DFT results

- SrNiSeO6 in P312: DFT-r2SCAN formation energy per atom -1.5 eV per atom
- CsCoCl3 in P63/mmc, biaxially strained by +1.5% in the (0001) plane: DFT (LDA) net spin moment 0.6 μB per atom
- AlW4Mo5 in P4/mmm: PET-OMAD-S (machine-learned potential) lowest ω_opt(Γ) (< 0 if imaginary) 53.72 cm⁻¹
- Ag2MgC2O6 in R-3: rSCAN electron effective mass m* 0.59 m_0